DFT results

formula, space group, case, method, remark, result
amorphous Ga-Zn oxide (Ga:Zn = 1:2), -, "O atom (bonded to 1 Ga and 3 Zn; 3.02 Å from the defect) at an O vacancy (charge 0; the missing O was bonded to 1 Ga and 2 Zn; nearest metals Zn at 1.3 Å, Ga at 1.6 Å, Zn at 1.7 Å, Zn at 3.4 Å and Ga at 3.5 Å)", DFT-r2SCAN, not checked against measurements; a learned potential made the glass; with the core hole its sign may differ, initial-state O 1s binding-energy shift (relative to its element's mean in the defect-free film) 0.40 eV; initial-state O 1s binding-energy shift (relative to the same atom without the defect) 0.01 eV
the reaction Zr(C2H5)I3* → ZrI3* + C2H5* on Al-terminated D023-ZrAl3(110), -, -, harmonic transition-state theory on rev-vdW-DF2, this method missed its lab check on barriers, "log10 of the forward rate constant in s⁻¹ (200 °C) 6.7; log10 of the forward rate constant in s⁻¹ (300 °C) 7.9; log10 of the forward rate constant in s⁻¹ (400 °C) 8.7; log10 of the backward rate constant in s⁻¹ (300 °C, per site at unit coverages) 8.6"
non-crystalline In-Ga oxide of metal composition In:Ga = 1:2, -, "O atom (bonded to 1 In and 2 Ga; to 2 In and 2 Ga without the defect; 2.96 Å from the defect) at an O vacancy holding one H (charge -1; as H on metal; the missing O was bonded to 3 Ga; nearest metals Ga at 1.6 Å, Ga at 2.1 Å, Ga at 2.9 Å, In at 3.1 Å and In at 3.4 Å)", DFT-r2SCAN, "such values missed their lab check; a learned potential made the glass; metals trap two of the electrons, and in HSE06 such forms are almost never as stable as charge +1; includes a lasting rearrangement of the glass", quadrupole coupling C_Q of ¹⁷O 6.14 MHz; field-gradient asymmetry η 0.44
additional tungsten atom in the amorphous GeSe matrix, -, EF = (E_VBM + E_CBM)/2, HSE06 on r2SCAN geometries, not checked against measurements; a learned potential made the glass; no lower charge was tried, most stable charge state 0.00 e
SiC (silicon carbide), No. 186, "O on C's site at the Si core of the basal 90° Shockley partial, 4H polytype, Burgers vector 1/3⟨1-100⟩, line along ⟨11-20⟩, glide plane (0001), core structure: glide set, with the single-period reconstruction, one defect per 12.3 Å of line", DFT-r2SCAN, "this method missed its lab check in Si; the clean core has a lower form, which was corrected for", "binding energy to the dislocation (positive if they attract, Fermi level 0.51 eV above the valence band) 0.72 eV; binding energy to the dislocation (positive if they attract, Fermi level 2.07 eV above the valence band) 2.30 eV"
W2C, P-31m, "dissolved Ca, rich limits set by the pure elements or spontaneous vacancies, ignoring other compounds", PBEsol on r2SCAN geometries, the same calculation in r2SCAN missed its lab check, "equilibrium activation energy of diffusion by W vacancies, from its most stable site (W-rich) 4.99 eV; equilibrium activation energy of diffusion by W vacancies, from its most stable site (C-rich) 4.89 eV"
amorphous In-Zn oxide (In:Zn = 1:2), -, "O atom (bonded to 1 In and 3 Zn; 2.78 Å from the defect) at interstitial H (charge -1; as H on metal; nearest metals In at 1.8 Å, Zn at 1.9 Å, Zn at 2.1 Å, In at 2.9 Å and In at 2.9 Å)", DFT-r2SCAN, such values missed their lab check; a learned potential made the glass; usually not the lowest form at this charge, quadrupole coupling C_Q of ¹⁷O 4.53 MHz; field-gradient asymmetry η 0.40
amorphous Si40O40N18C10H14 cell representing SiOCN with 11 at.% H, -, "reaction Si-C + HCl → Si-Cl + H-C of one molecule with one Si-C bond, local environment of one typical 2.02 Å bond: 2 O and 2 C around the attacked Si, 4 Si around the leaving C, whose remaining bonds make 100°, 110° and 122° with that bond", rev-vdW-DF2 on r2SCAN+rVV10 geometries, "barely checked against measurements; the glass is a bond-switching model; other bonds change too; probably about 0.2 eV too low, to judge by coupled cluster on molecules; the highest of 2 saddles", transition-state energy (relative to the free gas and the empty glass) 1.86 eV; activation barrier (from the molecule's lowest state beside the bond) 2.20 eV
aqueous [Hg(CH2N5)2(H2O)2], -, "distorted seesaw, singlet, ligand bound by 2 ring N; ligand, in any protonation state: 5-aminotetrazolate", B3LYP-D4/C-PCM with no outer waters, -, highest harmonic wavenumber 3823 cm-1
RuAl, Pm-3m, "Ti-Ti pair (Ti on Al's site), CsCl type structure, 108-site supercell, 5.20 Å apart, on lattice sites 5.17 Å apart, sharing 1 host neighbour", RPBE on rescaled r2SCAN geometries, not checked against measurements, binding energy (positive if they attract) -0.037 eV
Nb adatom on bare InP(110), -, -, rev-vdW-DF2, "the same calculation in r2SCAN+rVV10 missed its lab check on metal adatoms; the adatom is only metastable, as it can enter the surface; a lower site may have been missed; the adatom is metastable, as it's lower once it enters or rearranges the surface; it lies within the top layers, so is no ordinary adatom", adsorption energy from the free atom (negative if bound) -4.473 eV
VN (vanadium nitride), No. 187, "Zn diffusion by exchange with a vacancy, N sublattice, paired with V_N, rich limits at the elemental references or the onset of spontaneous vacancy formation, other compounds not considered", optB86b-vdW on r2SCAN geometries, the same calculation in r2SCAN missed its lab check; an upper bound; a structure wasn't relaxed in its final electronic state; diffusion in real samples may be far faster, activation energy of diffusion with equilibrium vacancies (V-rich) 3.51 eV; activation energy of diffusion with equilibrium vacancies (N-rich) 6.25 eV
"Bi-substituted InSb (F-43m, 6.25% Bi occupancy on the Sb site, 9.0×10²⁰ cm⁻³)", -, "ordered doping with neutral centers, lattice parameters constrained to undoped r2SCAN+rVV10 values, excluding spin-orbit coupling", LAK on r2SCAN geometries, not checked against measurements, "dopant scattering potential for electrons (rms matrix element times cell volume, between states 0.96 Å⁻¹ apart and 0.72 eV from the band edge) 33 eV Å³"
amorphous Ga-Zn oxide (Ga:Zn = 2:1), -, "O atom (bonded to 2 Ga and 2 Zn; 2.92 Å from the defect) at an O vacancy holding one H (charge -1; as H on metal; the missing O was bonded to 3 Ga; nearest metals Ga at 1.7 Å, Ga at 1.8 Å, Ga at 2.2 Å, Zn at 2.9 Å and Ga at 3.1 Å)", HSE06 on r2SCAN geometries, such values missed their lab check; a learned potential made the glass; metals trap two of the electrons, quadrupole coupling C_Q of ¹⁷O 3.32 MHz
one additional F atom incorporated in an amorphous W64B20N16 matrix, -, mean value for the set of cells, DFT-r2SCAN, "not checked against measurements; a site's energy may be too low, if the glass itself settled; a most stable site has a host atom moved to another place, and a lower one may have been missed; one hop may have a higher saddle; a cell of the glass isn't fully settled; the settled glass's own saddles weren't calculated, which makes the barrier unsure; an unconverged hop may be higher; leaves out a cell with no converged saddle; a learned potential made the glass", zero-point correction to the activation energy of diffusion 0.01 eV
alpha-Al2O3, R-3c, "Cl on O's site next to N on O's site, in its lowest form at each charge", DD-r2SCAN, not checked against measurements, "lowest principal value of the elastic dipole (positive if it expands the crystal) (charge +2, Fermi level at the valence band top) 14.0 eV; middle principal value of the elastic dipole (positive if it expands the crystal) (charge +2, Fermi level at the valence band top) 19.8 eV; highest principal value of the elastic dipole (positive if it expands the crystal) (charge +2, Fermi level at the valence band top) 39.1 eV"